Simulation summary

Within r²SCAN+rVV10, amorphous silicon yttrium oxynitride (Si$_{0.61}$Y$_{0.39}$O$_{1.451}$N$_{0.236}$) (remark: a learned potential made the glass; this method failed its lab check; its conductivities tend to be low) is found to have an AF thermal conductivity at 300 K of 0.776 W/(m·K) and a thermal diffusivity a (T = 300 K) of 0.370 mm²/s.